DFT results

Task: estimate the PET-OMat-S (machine-learned potential) result for Sn2ZnSeTe2 (space group P3m1).
Answer: ΔE_f -0.30 eV per atom

Task: estimate the rSCAN result for GaS (space group I4/mcm) (remark: doubtful: it includes the strain energy of another functional's geometry).
Answer: ΔE_f -0.54 eV per atom
When GaS (P63/mmc) is measured, the formation enthalpy is -194.1 kJ/mol (298 K).

Task: estimate the PBEsol result for Cu3PSb (space group Pmm2, orthorhombic).
Answer: ΔE_f 0.07 eV per atom

Q: What does LDA give for KMgLaMoO6 (space group F-43m, cubic) (remark: doubtful: it includes the strain energy of another functional's geometry)?
A: The ΔE_f is -2.85 eV per atom.

Task: estimate the SevenNet-l3i5+D3(BJ) (machine-learned potential) result for Na2CaH2Cl2 (space group P4/mmm, tetragonal).
Answer: ΔE_f -1.17 eV per atom

Q: What does LDA give for ordered BTa0.5Nb0.5O4 (space group I-4m2, tetragonal)?
A: The ΔE_f is -3.10 eV per atom.

Q: What does PBE give for Zr3Ti3MoN7 (space group Cm)?
A: The ΔE_f is -1.48 eV per atom.

Task: estimate the PBE result for CrBi2SnO6 (space group R3, rhombohedral) (remark: doubtful: it includes the strain energy of another functional's geometry).
Answer: ΔE_f -1.40 eV per atom

Task: estimate the PBEsol result for Sc2AgCuCl8 (space group P-4, tetragonal).
Answer: ΔE_f -1.49 eV per atom

Task: estimate the PET-MAD-S 1.6 (machine-learned potential) result for AuSbS2 (space group C2/m, monoclinic).
Answer: ΔE_f -0.04 eV per atom

Task: estimate the PBEsol result for MgCdHgSe3 (space group P3m1, trigonal).
Answer: ΔE_f -0.65 eV per atom

Q: What does PBEsol give for Cs3MgBr5 (space group I4/mcm, tetragonal)?
A: The ΔE_f is -1.85 eV per atom.